Computed values

We ran harmonic transition-state theory on r²SCAN+rVV10//rev-vdW-DF2 on CHCHC(CC)CHCHCC(a) → CCHC(CC)CHCHCC(a) + H(a) on the Ru(0001) facet (remark: the same calculation in rev-vdW-DF2 missed its lab check on barriers) and found that its log10 of the forward rate constant in s⁻¹ at 200 °C is 8.8, its log10 of the forward rate constant in s⁻¹ at 300 °C is 9.6, its log10 of the forward rate constant in s⁻¹ at 400 °C is 10.2 and its log10 kb (s⁻¹ per site, unit coverages) at 300 °C is 5.6.

When the reaction HCOOH* → HCO* + OH* on Mo(110) is calculated with harmonic transition-state theory on rev-vdW-DF2 (remark: this method missed its lab check on barriers), the log10 of the forward rate constant in s⁻¹ at 200 °C is 11.0, the log10 of the forward rate constant in s⁻¹ at 300 °C is 11.5, the log10 of the forward rate constant in s⁻¹ at 400 °C is 11.7, the log10 kb (s⁻¹ per site, unit coverages) at 300 °C is -2.5 and the log10 of the reaction probability per incident gas molecule at 300 °C is 0.0.